DFT results

1. Fr3YLu2S6 [C2/m]: PET-MAD-S 1.6+D3(BJ) (machine-learned potential) energy of formation -2.1 eV per atom
2. BaSb2Zn2 [P-3m1]: optB88-vdW (remark: doubtful: it includes the strain energy of another functional's geometry) energy of formation -0.5 eV per atom
3. InPdSr [Pnma]: r²SCAN energy of formation -0.7 eV per atom
4. As2La2Rh [P6_3/mmc]: r2SCAN+rVV10 energy of formation -1.5 eV per atom
5. Pb2SSc6 [P-3m1]: SCAN (remark: doubtful: it includes the strain energy of another functional's geometry) energy of formation -0.8 eV per atom
6. CoSiTa4 [I422]: LDA (remark: doubtful: it includes the strain energy of another functional's geometry) energy of formation -0.4 eV per atom
7. ordered Bi2Te0.5Se2.5 [Cm]: SevenNet-0+D3(BJ) (machine-learned potential) energy of formation -0.4 eV per atom
8. Al2InN5Sc2 [Imm2]: PBEsol energy of formation -1.2 eV per atom